First-principles data

At the LDA level, NiAs-type MoN in P63/mmc, #194 (under uniaxial strain of +3% in the [1-100] direction, other dimensions fixed) shows a theoretical band gap of 0.0 eV. As measured, unstrained MoN (hexagonal, ordered, P63mc) has a band gap of 0 eV (a metal, no gap). At the PBE level, monoclinic Ag11CuSn4 in Pm, #6 (remark: doubtful: the k-mesh, or the interpolation on it, may be too coarse) shows a DOS within ~0.4 eV of EF of 0.271 states/eV per atom.